When an In atom (bonded to 5 O and 1 H; to 6 O without the defect; 1.96 Å from the defect) at an O vacancy holding one H (charge -1; as H on metal; the missing O was bonded to 3 In; nearest metals In at 2.0 Å, In at 2.2 Å, In at 2.3 Å, Ga at 3.2 Å and Zn at 3.6 Å) in InGaZnO4 in a low-density amorphous state at 4.75 g/cm³ is calculated with HSE06 on r²SCAN geometries (remark: such values missed their lab check, which had only other elements; a learned potential made the glass; it may ionize in a larger cell; metals trap two of the electrons, and in HSE06 such forms are almost never as stable as charge +1; the sign means little, as η is near 1), the C_Q(¹¹⁵In) is -234 MHz.